RbFeMo2O8 (rubidium iron molybdate) (space group P-3), (10-10) surface, 4.9 Å thick layer; DFT (PBEsol) (remark: not the ground state); surface energy: 0.3 J m-2